Task: estimate the GGA-PBEsol result for ZrMo₂O₈ in C2/m, monoclinic.
Answer: length of lattice vector a 9.807 Å, b-axis length 5.985 Å, theoretical density 3.778 g cm⁻³, ⟨d_NN⟩ 1.795 Å, interaxial angle β in the conventional cell 97.95 ° and mean separation ⟨d⟩ between molybdenum and its 4 closest neighbors 1.776 Å
When ZrMo2O8 (phase not stated) is measured, the density is 3.9 g/cm³.

Q: What does r2SCAN meta-GGA give for Rh_Zn in kesterite-type Cu₂ZnSnS₄ (1 out of 4)?
A: The length of lattice vector a is 5.437 Å, the unit-cell parameter c is 10.69 Å, the mean dopant-site bond length (CN = 4) is 2.297 Å and the relative change in mean atomic volume is -0.335 %.

Q: What does r2SCAN meta-GGA give for Sb_Ta (site 1 of 2) in TaIr in Pmma, orthorhombic (1 out of 12)?
A: The length of lattice vector a is 13.79 Å, the b-axis length is 2.864 Å, the unit-cell parameter c is 4.848 Å, the mean dopant-site bond length (CN = 12) is 2.848 Å and the relative change in mean atomic volume is 0.580 %.

Task: estimate the r2SCAN meta-GGA result for Te substituting for S (next to 1 Mo and 2 Nb) in a sheet of NbMoS2Se2 (1 in 12).
Answer: length of lattice vector a 3.358 Å, b-axis length 5.820 Å, thickness between the outermost atoms 3.719 Å, mean dopant-site bond length (CN = 3) 2.784 Å and areal strain based on area per atom 0.554 %

Q: What does r2SCAN meta-GGA give for Pd₆CuAs in I4/mmm, tetragonal?
A: The length of lattice vector a is 4.101 Å, the unit-cell parameter c is 13.79 Å, the theoretical density is 11.13 g cm⁻³, the ⟨d_NN⟩ is 2.625 Å and the shortest interatomic distance is 2.573 Å.

Q: What does r2SCAN meta-GGA give for Ti7C2N5 in C2/m?
A: The length of lattice vector a is 10.00 Å, the b-axis length is 3.016 Å, the unit-cell parameter c is 9.053 Å and the interaxial angle β in the conventional cell is 95.80 °.

Task: estimate the r2SCAN meta-GGA result for Sb_Bi in BaCuBiTe₃ in P-1, triclinic (1 out of 6).
Answer: length of lattice vector a 4.454 Å, b-axis length 9.620 Å, unit-cell parameter c 9.774 Å, mean dopant-site bond length (CN = 6) 3.077 Å and relative change in mean atomic volume -0.497 %

Task: estimate the r2SCAN meta-GGA result for Sc8ZrN6 in R-3.
Answer: length of lattice vector a 5.575 Å and unit-cell parameter c 23.78 Å

Task: estimate the r2SCAN meta-GGA result for Te_Sb in In₄N₂PSb in Amm2, orthorhombic (1 out of 4).
Answer: length of lattice vector a 3.959 Å, b-axis length 7.963 Å, unit-cell parameter c 11.25 Å, mean dopant-site bond length (CN = 4) 2.777 Å and relative change in mean atomic volume 0.358 %

Task: estimate the r2SCAN+D3(BJ) result for Se_S (site 3 of 8) in NbWS₄ in R3m, rhombohedral (1 out of 24).
Answer: length of lattice vector a 3.252 Å, unit-cell parameter c 73.23 Å, mean dopant-site bond length (CN = 3) 2.580 Å and relative change in mean atomic volume 0.649 %

Task: estimate the r2SCAN meta-GGA result for W_Ti in LiNbO3-type MgTiO₃ (1 out of 8).
Answer: length of lattice vector a 5.080 Å, unit-cell parameter c 13.78 Å, mean dopant-site bond length (CN = 3) 1.969 Å and relative change in mean atomic volume 0.855 %

Q: What does r2SCAN meta-GGA give for P_S (site 1 of 3) in Ti₄PdS₈ in C2/m, monoclinic (1 out of 16)?
A: The length of lattice vector a is 11.74 Å, the b-axis length is 6.897 Å, the unit-cell parameter c is 8.228 Å, the mean dopant-site bond length (CN = 4) is 2.426 Å and the relative change in mean atomic volume is -0.071 %.

Q: What does r2SCAN meta-GGA give for W_Nb in NbMnRh₆ in P4/mmm, tetragonal (1 out of 4)?
A: The length of lattice vector a is 5.422 Å, the unit-cell parameter c is 3.834 Å, the mean dopant-site bond length (CN = 12) is 2.690 Å and the relative change in mean atomic volume is -0.333 %.

Q: What does r2SCAN meta-GGA give for F_O (site 2 of 6) in SrLa₃Ti₄O₁₂ in Pmm2, orthorhombic (1 out of 24)?
A: The length of lattice vector a is 5.565 Å, the b-axis length is 7.857 Å, the unit-cell parameter c is 5.602 Å, the mean dopant-site bond length (CN = 2) is 2.122 Å and the relative change in mean atomic volume is 0.770 %.

Task: estimate the r2SCAN meta-GGA result for TiMnO4 in Cccm.
Answer: length of lattice vector a 5.386 Å, b-axis length 8.627 Å and unit-cell parameter c 5.600 Å

Task: estimate the GGA-PBEsol result for MnCu₂Ga in Fm-3m, cubic.
Answer: length of lattice vector a 5.843 Å, theoretical density 8.382 g cm⁻³, ⟨d_NN⟩ 2.530 Å and shortest interatomic distance 2.530 Å

Q: What does HSE06 hybrid DFT give for LiSrBi in P4/nmm, tetragonal?
A: The length of lattice vector a is 4.825 Å, the unit-cell parameter c is 7.541 Å, the theoretical density is 5.741 g cm⁻³, the ⟨d_NN⟩ is 3.096 Å and the mean separation ⟨d⟩ between bismuth and its 4 closest neighbors is 2.940 Å.

Q: What does r2SCAN+D3(BJ) give for Bi₄As₂S₃ in P-3m1, trigonal?
A: The length of lattice vector a is 4.103 Å and the unit-cell parameter c is 16.21 Å.

Task: estimate the r2SCAN meta-GGA result for MgLa₂Rh₃Ge₄ in P-4m2, tetragonal.
Answer: length of lattice vector a 4.314 Å and unit-cell parameter c 10.44 Å

Task: estimate the GGA-PBEsol result for Gd₂Te₃ in Pnma, orthorhombic.
Answer: length of lattice vector a 11.93 Å, b-axis length 4.279 Å, unit-cell parameter c 11.62 Å, theoretical density 7.811 g cm⁻³, ⟨d_NN⟩ 3.092 Å and shortest interatomic distance 3.078 Å
Experiment gives it a density of 7.7 g/cm³ (orthorhombic, 298 K).

Task: estimate the HSE06 hybrid DFT result for Na2O in P42/mnm.
Answer: length of lattice vector a 5.206 Å, unit-cell parameter c 3.643 Å, theoretical density 2.084 g cm⁻³, ⟨d_NN⟩ 2.283 Å and mean separation ⟨d⟩ between sodium and its 3 closest neighbors 2.292 Å
Measurements on Na2O (Fm-3m) find a density of 2.395 g/cm³.

Q: What does r2SCAN meta-GGA give for As_O (site 3 of 3) in SnTaO₃ in C2, monoclinic (doped with 16.7% arsenic)?
A: The length of lattice vector a is 5.858 Å, the b-axis length is 9.254 Å, the mean dopant-site bond length (CN = 2) is 2.669 Å and the relative change in mean atomic volume is 9.861 %.

Q: What does r2SCAN meta-GGA give for Cl_S in CuIn₃P₂S₂ in P-4m2, tetragonal (1 out of 8)?
A: The length of lattice vector a is 4.125 Å, the unit-cell parameter c is 11.29 Å, the mean dopant-site bond length (CN = 4) is 2.786 Å and the relative change in mean atomic volume is 2.327 %.

Q: What does r2SCAN meta-GGA give for AgCu₈ in I4/mmm, tetragonal?
A: The length of lattice vector a is 2.629 Å and the unit-cell parameter c is 31.58 Å.

Task: estimate the r2SCAN+D3(BJ) result for As_S (site 6 of 8) in HfTi₂SnS₈ in P3m1, trigonal (1 out of 24).
Answer: length of lattice vector a 3.546 Å, unit-cell parameter c 23.19 Å, mean dopant-site bond length (CN = 3) 2.576 Å and relative change in mean atomic volume -0.679 %

Q: What does r2SCAN meta-GGA give for Cd_Al in RbAlC₂O₆ in R-3, rhombohedral (1 out of 4)?
A: The length of lattice vector a is 4.784 Å, the unit-cell parameter c is 19.46 Å, the mean dopant-site bond length (CN = 6) is 2.224 Å and the relative change in mean atomic volume is 5.496 %.

Task: estimate the GGA-PBEsol result for Na_Sr (next to 12 Rh and 6 Zn) in Sr₂Rh₅Zn₅ in Pmmm, orthorhombic (1 out of 4).
Answer: length of lattice vector a 4.040 Å, b-axis length 5.487 Å, unit-cell parameter c 9.133 Å, mean dopant-site bond length (CN = 18) 3.241 Å and relative change in mean atomic volume -0.946 %

Q: What does GGA-PBEsol give for CoIn in P6/mmm?
A: The length of lattice vector a is 5.170 Å and the unit-cell parameter c is 4.339 Å.

Q: What does r2SCAN meta-GGA give for Lu_Pt in Pt in I4/mmm, tetragonal (1 out of 36)?
A: The length of lattice vector a is 2.790 Å, the unit-cell parameter c is 3.970 Å, the mean dopant-site bond length (CN = 12) is 2.807 Å and the relative change in mean atomic volume is 1.002 %.

Q: What does r2SCAN meta-GGA give for Sn_C (next to 1 Si and 3 W) in WSi₂C₃ in P3m1, trigonal (doped with 8.33% tin)?
A: The length of lattice vector a is 3.114 Å, the unit-cell parameter c is 8.602 Å, the mean dopant-site bond length (CN = 4) is 2.573 Å and the relative change in mean atomic volume is 7.497 %.

Task: estimate the r2SCAN meta-GGA result for Hf₃ZrBi₂As₂ in P3m1, trigonal.
Answer: length of lattice vector a 3.946 Å, unit-cell parameter c 13.40 Å, theoretical density 10.98 g cm⁻³, ⟨d_NN⟩ 2.747 Å and shortest interatomic distance 2.652 Å

Q: What does r2SCAN meta-GGA give for β-Co₂P₂O₇ (remark: doubtful)?
A: The length of lattice vector a is 6.468 Å, the b-axis length is 8.203 Å, the unit-cell parameter c is 4.529 Å and the mean separation ⟨d⟩ between cobalt and its 6 closest neighbors is 2.114 Å.